Simulation summary

Compound  Symmetry  Method  Result
MgMnCu4Ga2  P4/mmm  DFT-r2SCAN  Mn 3d contribution to N(E_F) in states per eV per Mn atom 0.39; Cu 3d contribution to N(E_F) in states per eV per Cu atom 0.073; Ga 4s contribution to N(E_F) in states per eV per Ga atom 0.050; Ga 4p contribution to N(E_F) in states per eV per Ga atom 0.35
La2V3Ge4  P21/c  DFT-r2SCAN  La 5d contribution to N(E_F) in states per eV per La atom 0.43; La 4f contribution to N(E_F) in states per eV per La atom 0.081; V 3d contribution to N(E_F) in states per eV per V atom 0.93; Ge 4s contribution to N(E_F) in states per eV per Ge atom 0.015; Ge 4p contribution to N(E_F) in states per eV per Ge atom 0.22
Zn₂Ir₅SiB₂  P4/mbm  DFT-r2SCAN  Ir 5d contribution to N(E_F) in states per eV per Ir atom 0.14; Zn 3d contribution to N(E_F) in states per eV per Zn atom 0.005; Si 3p contribution to N(E_F) in states per eV per Si atom 0.054; B 2p contribution to N(E_F) in states per eV per B atom 0.056
Ir₂RhY₄  R-3m  DFT-r2SCAN  Y 4d contribution to N(E_F) in states per eV per Y atom 0.45; Rh 4d contribution to N(E_F) in states per eV per Rh atom 0.12; Ir 5d contribution to N(E_F) in states per eV per Ir atom 0.13
SnAu₂Dy₂  P4₂/mnm  DFT-r2SCAN  Dy 5d contribution to N(E_F) in states per eV per Dy atom 0.46; Au 5d contribution to N(E_F) in states per eV per Au atom 0.038; Sn 5s contribution to N(E_F) in states per eV per Sn atom 0.028; Sn 5p contribution to N(E_F) in states per eV per Sn atom 0.27
Pd₆ZrSc  P4/mmm  DFT-r2SCAN  Sc 3d contribution to N(E_F) in states per eV per Sc atom 0.25; Zr 4d contribution to N(E_F) in states per eV per Zr atom 0.36; Pd 4d contribution to N(E_F) in states per eV per Pd atom 0.058
Ti6NiSn2  P-62m  DFT-r2SCAN  Ti 3d contribution to N(E_F) in states per eV per Ti atom 0.71; Ni 3d contribution to N(E_F) in states per eV per Ni atom 0.25; Sn 5s contribution to N(E_F) in states per eV per Sn atom 0.008; Sn 5p contribution to N(E_F) in states per eV per Sn atom 0.14
InHfSe2  R3m  r2SCAN+rVV10  In 5s contribution to N(E_F) in states per eV per In atom 0.087; In 5p contribution to N(E_F) in states per eV per In atom 0.57; Hf 5d contribution to N(E_F) in states per eV per Hf atom 0.76; Se 4p contribution to N(E_F) in states per eV per Se atom 0.094
HfFeSn  Cmcm  DFT-r2SCAN  Hf 5d contribution to N(E_F) in states per eV per Hf atom 0.40; Fe 3d contribution to N(E_F) in states per eV per Fe atom 0.94; Sn 5s contribution to N(E_F) in states per eV per Sn atom 0.028; Sn 5p contribution to N(E_F) in states per eV per Sn atom 0.16
skutterudite iron triantimonide  -  DFT-r2SCAN  Fe 3d contribution to N(E_F) in states per eV per Fe atom 0.41; Sb 5s contribution to N(E_F) in states per eV per Sb atom 0.005; Sb 5p contribution to N(E_F) in states per eV per Sb atom 0.069
CeLaSi  I4/mmm  DFT-r2SCAN  La 5d contribution to N(E_F) in states per eV per La atom 0.56; La 4f contribution to N(E_F) in states per eV per La atom 0.070; Ce 5d contribution to N(E_F) in states per eV per Ce atom 0.82; Ce 4f contribution to N(E_F) in states per eV per Ce atom 1.58; Si 3p contribution to N(E_F) in states per eV per Si atom 0.18
Ir₃NdB₂  P6/mmm  DFT-r2SCAN  Nd 5d contribution to N(E_F) in states per eV per Nd atom 0.47; Ir 5d contribution to N(E_F) in states per eV per Ir atom 0.38; B 2p contribution to N(E_F) in states per eV per B atom 0.14
Mg5Ga  Cmmm  DFT-r2SCAN  Ga 4s contribution to N(E_F) in states per eV per Ga atom 0.057; Ga 4p contribution to N(E_F) in states per eV per Ga atom 0.58
Y₃Ge₅  Fdd2  DFT-r2SCAN  Y 4d contribution to N(E_F) in states per eV per Y atom 0.50; Ge 4s contribution to N(E_F) in states per eV per Ge atom 0.042; Ge 4p contribution to N(E_F) in states per eV per Ge atom 0.20
Al₅Fe₆Mo  Cmmm  DFT-r2SCAN  Mo 4d contribution to N(E_F) in states per eV per Mo atom 0.26; Fe 3d contribution to N(E_F) in states per eV per Fe atom 0.86; Al 3p contribution to N(E_F) in states per eV per Al atom 0.13
ZrMnTlS₃  Cmcm  DFT-r2SCAN  Tl 6s contribution to N(E_F) in states per eV per Tl atom 0.006; Tl 6p contribution to N(E_F) in states per eV per Tl atom 0.083; Mn 3d contribution to N(E_F) in states per eV per Mn atom 0.32; Zr 4d contribution to N(E_F) in states per eV per Zr atom 0.82; S 3p contribution to N(E_F) in states per eV per S atom 0.052
AlAgYCa  F-43m  DFT-r2SCAN  Ca 3d contribution to N(E_F) in states per eV per Ca atom 0.38; Y 4d contribution to N(E_F) in states per eV per Y atom 0.81; Ag 4d contribution to N(E_F) in states per eV per Ag atom 0.077; Al 3p contribution to N(E_F) in states per eV per Al atom 0.77
holmium digallide  P6/mmm  DFT-r2SCAN  Ho 5d contribution to N(E_F) in states per eV per Ho atom 0.67; Ga 4s contribution to N(E_F) in states per eV per Ga atom 0.012; Ga 4p contribution to N(E_F) in states per eV per Ga atom 0.16
Zn₂Pt₂Ti₃  Cmmm  DFT-r2SCAN  Ti 3d contribution to N(E_F) in states per eV per Ti atom 0.81; Pt 5d contribution to N(E_F) in states per eV per Pt atom 0.17; Zn 3d contribution to N(E_F) in states per eV per Zn atom 0.014
Ga₂Au₄Ca  I4/mmm  DFT-r2SCAN  Ca 3d contribution to N(E_F) in states per eV per Ca atom 0.27; Au 5d contribution to N(E_F) in states per eV per Au atom 0.077; Ga 4s contribution to N(E_F) in states per eV per Ga atom 0.073; Ga 4p contribution to N(E_F) in states per eV per Ga atom 0.35
IrMn₅V₆  Immm  DFT-r2SCAN  V 3d contribution to N(E_F) in states per eV per V atom 0.49; Mn 3d contribution to N(E_F) in states per eV per Mn atom 0.30; Ir 5d contribution to N(E_F) in states per eV per Ir atom 0.55
Y3Mn2C6  P63/m  DFT-r2SCAN  Y 4d contribution to N(E_F) in states per eV per Y atom 0.21; Mn 3d contribution to N(E_F) in states per eV per Mn atom 0.38; C 2p contribution to N(E_F) in states per eV per C atom 0.096
Cu₂CoSc₃  Cmmm  DFT-r2SCAN  Sc 3d contribution to N(E_F) in states per eV per Sc atom 0.70; Co 3d contribution to N(E_F) in states per eV per Co atom 0.26; Cu 3d contribution to N(E_F) in states per eV per Cu atom 0.13
Nb5S8  C2/m  r2SCAN+rVV10  Nb 4d contribution to N(E_F) in states per eV per Nb atom 0.49; S 3p contribution to N(E_F) in states per eV per S atom 0.10